{"formula": "MnFe5Si4", "sg": "R-3m", "case": "element: Fe", "xc": "r2SCAN, calibrated", "⁵⁷Fe Mössbauer isomer shift δ [mm/s]": 0.17}